Computed values

AlMoN2 (No. 164), constrained to the CrMoN2 lattice; DFT (PBE); density of states within about 0.2 eV of the Fermi energy 0.274 states/eV per atom; ⟨v_F⟩ 6.286 10⁵ m/s
C15 ZrZn2 (Fd-3m); RPBE; density of states within about 0.2 eV of the Fermi energy 1.324 states/eV per atom; G_H 61.45 GPa; Hill-averaged Young's modulus 153.8 GPa; C11 182.0 GPa; C12 63.92 GPa; C44 63.10 GPa
AgAsSn (No. 131), constrained to the AgPbAs lattice; r2SCAN meta-GGA; density of states within about 0.2 eV of the Fermi energy 0.283 states/eV per atom
Pb5C4Ge (P3m1); SCAN; density of states within about 0.2 eV of the Fermi energy 0.209 states/eV per atom